| compound | space group | functional | remark | result | experimental value |
|---|---|---|---|---|---|
| TiAl3O6 | R3, rhombohedral | SevenNet-l3i5 (machine-learned potential) | - | VRH shear modulus G 107.3 GPa; VRH Young's modulus 277.5 GPa; elastic stiffness c11 394.8 GPa; elastic stiffness c12 177.5 GPa; elastic stiffness c13 129.8 GPa; elastic stiffness c33 356.2 GPa | - |
| ordered Sc0.8Al0.2N | C2/m, monoclinic | DFT-PBE | - | VRH shear modulus G 147.6 GPa; VRH Young's modulus 356.3 GPa; Poisson's ratio from the Hill-averaged bulk and shear moduli 0.207; longitudinal sound velocity vl (polycrystalline) 9.765 km/s; transverse elastic wave velocity in the polycrystal 5.934 km/s | - |
| Pb2CdSn3Te6 | P4/mmm, tetragonal | DFT-PBE | doubtful | VRH shear modulus G 23.41 GPa; VRH Young's modulus 58.79 GPa; elastic stiffness c11 70.36 GPa; elastic stiffness c12 39.57 GPa; elastic stiffness c13 9.39 GPa; elastic stiffness c33 103.3 GPa | - |
| CdBrI | P-4m2, tetragonal | DFT (LDA) | - | VRH shear modulus G 6.71 GPa; VRH Young's modulus 18.31 GPa; elastic stiffness c11 41.78 GPa; elastic stiffness c12 12.25 GPa; elastic stiffness c13 19.32 GPa | - |
| In2AlP2As | P3m1, trigonal | MACE-MPA-0 (machine-learned potential) | - | VRH shear modulus G 27.94 GPa; VRH Young's modulus 73.74 GPa; elastic stiffness c11 116.8 GPa; elastic stiffness c12 49.84 GPa; elastic stiffness c13 38.46 GPa; elastic stiffness c33 125.4 GPa | - |
| In7GaPSb7 | Cm | PET-OMat-S (machine-learned potential) | - | VRH shear modulus G 20.57 GPa; VRH Young's modulus 52.47 GPa | - |
| Zn2SSe | P3m1 | DFT-PBE | - | VRH shear modulus G 28.99 GPa; VRH Young's modulus 75.34 GPa; elastic stiffness c11 103.2 GPa; elastic stiffness c12 46.37 GPa; elastic stiffness c13 35.42 GPa | - |
| Pr2ZnO4 | I4/mmm | CHGNet 0.3.0 (machine-learned potential) | - | VRH shear modulus G 35.91 GPa; VRH Young's modulus 98.03 GPa; elastic stiffness c11 180.1 GPa; elastic stiffness c12 143.9 GPa; elastic stiffness c13 69.63 GPa; elastic stiffness c33 176.2 GPa | - |
| BaSrNb2O6 | P4/mmm | MACE-MPA-0 (machine-learned potential) | - | VRH shear modulus G 72.53 GPa; VRH Young's modulus 189.4 GPa; elastic stiffness c11 310.0 GPa; elastic stiffness c12 90.99 GPa; elastic stiffness c13 88.87 GPa; elastic stiffness c33 307.8 GPa | - |
| NbMo4 | Fmmm, orthorhombic | PET-MAD-S 1.6 (machine-learned potential) | - | VRH shear modulus G 87.08 GPa; VRH Young's modulus 222.3 GPa; Poisson's ratio from the Hill-averaged bulk and shear moduli 0.277; longitudinal sound velocity vl (polycrystalline) 5.370 km/s; transverse elastic wave velocity in the polycrystal 2.984 km/s; Debye temperature from elastic constants 391.1 K | Nb0.2Mo0.8 (alloy, bcc, Im-3m): Debye temperature = 461 K (calorimetric) |
| AuCuSn2 | Imm2, orthorhombic | PET-OMat-S (machine-learned potential) | - | VRH shear modulus G 27.87 GPa; VRH Young's modulus 74.46 GPa | - |
| HfZrGe2O8 | I-4 | SevenNet-l3i5 (machine-learned potential) | - | VRH shear modulus G 83.80 GPa; VRH Young's modulus 222.1 GPa; elastic stiffness c11 376.3 GPa; elastic stiffness c12 169.1 GPa; elastic stiffness c13 137.8 GPa; elastic stiffness c33 290.1 GPa | - |